The reaction O-Sn(OMe)3* + NH3 → O-Sn(NH2)(OMe)2* + MeOH (co-reactant's ligand exchange; following O-H* + Sn(OMe)4 → O-Sn(OMe)3* + MeOH; the grafted Sn is bonded to one O and one OH of the surface) on α-cristobalite SiO$_{2}$(101) slab with 4.9 single Si–OH groups per square nanometer of surface (slab area 1.63 nm² per cell) was studied in r²SCAN+rVV10 (remark: this method missed its lab check on barriers), where its activation barrier (from the adsorbed state) equals 0.70 eV, its transition-state energy (relative to the separated reactants) equals -0.48 eV, its reverse barrier (from the adsorbed products) equals 0.03 eV and its overall barrier (largest rise from any state to a later one, desorption included) equals 1.69 eV. The etch step (*Si)Si(OH)3 + H2O(g) + H2O(g) → *SiH + H2O(g) + Si(OH)4(g) (H2O breaking the last Si-Si back bond, with a second H2O as the proton's relay; once the site has reacted with 2 H2O) on Si(110), with one H on each top Si atom (1.25 nm² cell) was studied in RPBE//r²SCAN+rVV10 (remark: r2SCAN+rVV10 missed its lab check on barriers; a lower path may exist; in some methods the barrier is that of a needless saddle; the relay never takes the proton), where its activation barrier (from the adsorbed state) equals 1.39 eV, its transition-state energy (relative to the separated reactants) equals 0.94 eV and its overall barrier (largest rise from any state to a later one, desorption included) equals 1.39 eV. The reaction I* + H* → HI(g) (recombinative desorption) at the two atoms of one dimer (Si-I and Ge-H) on otherwise hydrogen-terminated Si(001) 2x1 surface (periodic surface cell, 2.36 nm²) was studied in ωB97M-V//r²SCAN+rVV10 with a CCSD(T) cluster correction (remark: r2SCAN+rVV10 missed its lab check on barriers; a lower path may exist; no saddle was found), where its activation barrier equals 2.85 eV. The reaction SiH3* → SiH2* + H* (further dissociation; following SiH4 → SiH3* + H*; the grafted Si is bonded to three Ta of the surface) on bare Ta(110) (1.23 nm² cell) was studied in rev-vdW-DF2//r²SCAN+rVV10 (remark: not checked against measurements), where its activation barrier equals 0.07 eV and its reverse barrier equals 0.58 eV. Within HSE06-D3(BJ)//r²SCAN+rVV10, the reaction O-H* + TaF5 → O-TaF4* + HF (first ligand exchange) on (0001) surface of α-Al$_{2}$O$_{3}$, hydroxylated with 15.3 bridging OH per nm² (slab area 1.37 nm² per cell) (remark: r2SCAN+rVV10 missed its lab check on barriers) is found to have an activation barrier (from the adsorbed state) of 0.73 eV, a transition-state energy (relative to the separated reactants) of -1.29 eV, a reverse barrier (from the adsorbed products) of 1.09 eV and an overall barrier (largest rise from any state to a later one, desorption included) of 0.73 eV. Within HSE06-D3(BJ)//r²SCAN+rVV10, the reaction Si2H6(g) → SiH3* + SiH3* (dissociative adsorption; SiH3 goes to the Ga atom and SiH3 to the P atom) at the two atoms of one dimer (bare Ga and bare P) on clean GaP(001)-2×4 with mixed dimers (slab area 2.36 nm² per cell) (remark: r2SCAN+rVV10 missed its lab check on barriers; the path's product lies well above the lowest) is found to have an activation barrier (from the adsorbed state) of 0.95 eV, a transition-state energy (relative to the separated reactants) of 0.39 eV, a reverse barrier of 0.50 eV and an overall barrier (largest rise from any state to a later one) of 0.95 eV. The reaction O-H* + O-Sn(OMe)3* → (O)2Sn(OMe)2* + MeOH (later ligand exchange; following O-H* + Sn(OMe)4 → O-Sn(OMe)3* + MeOH; the grafted Sn is bonded to one O and one OH of the surface) on hydroxylated rutile SnO$_{2}$(110) with 4.7 on-top OH and 4.7 bridging OH per square nanometre (periodic surface cell, 1.29 nm²) was studied in ωB97M-V//r²SCAN+rVV10 (remark: r2SCAN+rVV10 missed its lab check on barriers; a lower path may exist; sensitive to the slab's thickness; the starting surface has a lower form), where its activation barrier equals 0.60 eV, its reverse barrier (from the adsorbed products) equals 0.47 eV and its overall barrier (largest rise from any state to a later one, desorption included) equals 0.96 eV. Within r²SCAN+rVV10, the etch step H(g) → H (on the site's own Si), with the surface's N-Si parted (the first reaction of H• near the Si-N back bond (to *NH) of (*N)2(*NH)SiF) on (0001) surface of β-Si$_{3}$N$_{4}$ terminated by F (6.0 nm⁻²) and NH (6.0 nm⁻²) (supercell cross-section 1.50 nm²) (remark: this method missed its lab check on barriers; a lower path may exist; another bond may react more easily; semilocal DFT tends to lower or remove radicals' barriers; the saddle may be that of another motion) is found to have an activation barrier (from the adsorbed state) of 1.32 eV, a transition-state energy (relative to the separated reactants) of 1.21 eV, a reverse barrier of 0.14 eV and an overall barrier (largest rise from any state to a later one) of 1.32 eV. The etch step (*Ge)SiH(OH)2 + HF(g) → *GeH + SiHF(OH)2(g) (HF breaking the last Si-Ge back bond) on hydrogen-terminated germanium (111) with one Ge-H bond per top-layer atom (supercell cross-section 1.25 nm²) was studied in rev-vdW-DF2//r²SCAN+rVV10 (remark: r2SCAN+rVV10 missed its lab check on barriers), where its activation barrier (from the adsorbed state) equals 1.35 eV, its transition-state energy (relative to the separated reactants) equals 0.90 eV and its reverse barrier (from the adsorbed products) equals 2.15 eV. The etch step *TiI + *I → TiI2(g) (the Ti is an adatom, and takes I from the terrace) on Ti(0001) with 3.4 I per nm² on its terrace (1.19 nm² cell) was studied in r²SCAN+rVV10 (remark: not checked against measurements; r2SCAN+rVV10's magnetism here may be an artefact; the saddle may be that of another motion), where its activation barrier equals 0.05 eV. The reaction C2H5* + H* → C2H6(g) (recombinative desorption) at two neighbouring top atoms (Al-C2H5 and Al-H) on H-terminated AlN(0001) apart from the reaction site (H coverage of 3/4 monolayer, surface supercell of 1.00 nm²) was studied in rev-vdW-DF2//r²SCAN+rVV10 (remark: r2SCAN+rVV10 missed its lab check on barriers; the saddle covers only part of the step), where its activation barrier equals 2.52 eV and its overall barrier (largest rise from any state to a later one, desorption included) equals 2.52 eV. The reaction O-H* + O-Ta(NMe2)4* → (O)2Ta(NMe2)3* + HNMe2 (later ligand exchange; following O-H* + Ta(NMe2)5 → O-Ta(NMe2)4* + HNMe2; the grafted Ta is bonded to two O and one OH of the surface) on monoclinic HfO$_{2}$(001) bearing 7.6 bridging OH per nm² (hydroxylated) (slab area 1.06 nm² per cell) was studied in RPBE//r²SCAN+rVV10 (remark: r2SCAN+rVV10 missed its lab check on barriers; a higher saddle may lie on the way), where its activation barrier equals 0.32 eV and its reverse barrier (from the adsorbed products) equals 1.25 eV.